DFT results

warwickite-type MgScO(BO<sub>3</sub>) by r²SCAN -> rms displacement along one axis at 298 K (Mg) 0.075 Å, rms displacement along one axis at 298 K (Sc) 0.068 Å, rms displacement along one axis at 298 K (B) 0.069 Å, rms displacement along one axis at 298 K (O) 0.079 Å
Er2Mn2O7 [Fd-3m] by r2SCAN+U and HSE06 -> static dielectric constant 19.3
antipolar orthorhombic ZrO<sub>2</sub>, holes by r2SCAN+SOC -> Seebeck coefficient at 600 K (doping 1e+18 per cm³) 802 μV/K, Seebeck coefficient at 600 K (doping 1e+19 per cm³) 603 μV/K, Seebeck coefficient at 600 K (doping 1e+20 per cm³) 406 μV/K, Seebeck coefficient at 600 K (doping 1e+21 per cm³) 216 μV/K
tetragonal ZrOS, holes by HSE06+SOC -> highest power factor over relaxation time (300 K) 6.6 ×10¹⁰ W/(m K² s), highest power factor over relaxation time (600 K) 20 ×10¹⁰ W/(m K² s), highest power factor over relaxation time (900 K) 34 ×10¹⁰ W/(m K² s)
CsHg<sub>5</sub>Cl<sub>11</sub> [C2/m] by r2SCAN+rVV10 -> rms displacement at 298 K (Cs, a) 0.198 Å, rms displacement at 298 K (Cs, b) 0.173 Å, rms displacement at 298 K (Cs, c) 0.136 Å, rms displacement at 298 K (Hg, a) 0.171 Å, rms displacement at 298 K (Hg, b) 0.193 Å, rms displacement at 298 K (Hg, c) 0.173 Å
SrAu<sub>2</sub>GeSe<sub>4</sub> [I222] by r2SCAN+SOC (remark: The undoped crystal's own electrons and holes change the coefficient by 10 μV/K or more up to 10¹⁸ per cm³ at 900 K, and the second set's often at heavier doping and lower temperature too. Those values hang on the gap, and on giving electrons and holes the same relaxation time. r2SCAN usually makes a gap too narrow. HSE06 gives these bands a gap of 1.11 eV) -> undoped conductivity over relaxation time (a, 600 K) 0.0027 ×10¹⁸ per Ω m s, undoped conductivity over relaxation time (a, 900 K) 0.052 ×10¹⁸ per Ω m s, undoped conductivity over relaxation time (b, 600 K) 0.0040 ×10¹⁸ per Ω m s, undoped conductivity over relaxation time (b, 900 K) 0.070 ×10¹⁸ per Ω m s, undoped conductivity over relaxation time (c, 600 K) 0.0048 ×10¹⁸ per Ω m s, undoped conductivity over relaxation time (c, 900 K) 0.087 ×10¹⁸ per Ω m s
Bi3AlS6 [Cmc21] by r2SCAN and r2SCAN+rVV10 -> refractive indices for light polarised (along a) 3.307, refractive indices for light polarised (along b) 3.219, refractive indices for light polarised (along c) 3.232
C<sub>18</sub>H<sub>24</sub>CdN<sub>10</sub>O<sub>6</sub> [P-1], conduction electrons by r2SCAN+SOC (remark: The electrons are so heavy that they may hop rather than move in bands, which the calculation assumes) -> Seebeck coefficient at 900 K (doping 1e+18 per cm³) -770 μV/K, Seebeck coefficient at 900 K (doping 1e+19 per cm³) -571 μV/K, Seebeck coefficient at 900 K (doping 1e+20 per cm³) -372 μV/K, Seebeck coefficient at 900 K (doping 1e+21 per cm³) -163 μV/K
MgVP<sub>4</sub>O<sub>12</sub> [C2/c] by r2SCAN+U and HSE06 -> highest polar longitudinal frequency 1379 cm-1
PbFCl-type LaSF, holes by HSE06+SOC -> Seebeck coefficient at 900 K (doping 1e+18 per cm³) 758 μV/K, Seebeck coefficient at 900 K (doping 1e+19 per cm³) 560 μV/K, Seebeck coefficient at 900 K (doping 1e+20 per cm³) 364 μV/K, Seebeck coefficient at 900 K (doping 1e+21 per cm³) 184 μV/K
Pt<sub>2</sub>Se<sub>3</sub>S [P-3m1], calculated at 300 K by r2SCAN+rVV10 -> frequency below which heat is carried (50%) 58 cm-1, frequency below which heat is carried (90%) 115 cm-1
GeSi<sub>3</sub> [P-4m2] by r²SCAN -> largest shear thickness coupling k2 0.0 %, largest clamped film e31f 0.02 C/m², largest harvesting figure 0 GPa